Computed values

compound, system, method, remark, result
substitutional Mo on a top-layer Si site of the Si/Ti-terminated C54 TiSi2(131) surface, lattice parameters a < b < c, rev-vdW-DF2, this method missed its lab check on pure metals, substitutional energy of Mo at the Si site (μ_Mo and μ_Si from the pure solids) 1.71 eV; energy change on moving the impurity to this site from an equivalent site 4.6 Å below the surface 0.02 eV
Ga_Si defect 0.7 Å beneath the Si/Ti-terminated (210) surface of TiSi, "b shortest, a longest axis (b < c < a)", rev-vdW-DF2, this method missed its lab check on pure metals, "substitution energy of Ga for Si (Ga referenced to gas-phase GaH3 minus 3/2 H2, Si to solid Si) -0.90 eV; energy change on moving the impurity to this site from an equivalent site 5.0 Å below the surface -0.01 eV"